First-principles data

As vacancy close to the GaAs(110)/HfO₂ interface, interface 1, upper (110) surface of GaAs adjoining HfO₂: site 7.1 Å within GaAs, bonded to 4 Ga
functional: DFT-HSE06
remark: one site in one model; a metastable level; this method missed its lab check
position of the vertical +3 → +2 level above the top of the valence band of GaAs: 0.47 eV
energy gained by relaxing the defect in charge state +2 from the geometry of charge state +3: 0.39 eV
position of the vertical +2 → +3 level above the top of the valence band of GaAs: -0.38 eV
energy gained by relaxing the defect in charge state +3 from the geometry of charge state +2: 0.46 eV
mass-weighted atomic displacement on charge capture or emission, ΔQ (+3/+2): 5.0 amu^½ Å

an As vacancy near the interface of pseudomorphic Al0.25Ga0.75As on GaAs(001), 2.1 Å into the Al0.25Ga0.75As from interface 1, at a site bonded to 1 Al + 3 Ga
functional: DFT-HSE06
remark: one site in one model; a metastable level; not converged with the cell's size; this method missed its lab check; includes rebonding
position of the vertical 0 → -1 level above the top of the valence band of GaAs: 0.94 eV
energy gained by relaxing the defect in charge state -1 from the geometry of charge state 0: 0.32 eV
position of the vertical -1 → 0 level above the top of the valence band of GaAs: 0.34 eV
energy gained by relaxing the defect in charge state 0 from the geometry of charge state -1: 0.28 eV
mass-weighted atomic displacement on charge capture or emission, ΔQ (0/-1): 3.3 amu^½ Å